Q: What does DFT-r2SCAN give for a gallium vacancy near the interface of SiO2 with the two polar faces of Al0.25Ga0.75N (3.2 Å into the Al0.25Ga0.75N from interface 1, the metal face, (0001), of Al0.25Ga0.75N against SiO2, at a site bonded to 4 N, Fermi level at the VBM of Al0.25Ga0.75N, against α-Ga) (remark: one site in one model; not checked against measurements)?
A: The ΔEf, charge state 0 is 7.34 eV, the ΔEf, charge state -1 is 8.43 eV and the ΔEf, charge state -2 is 10.05 eV.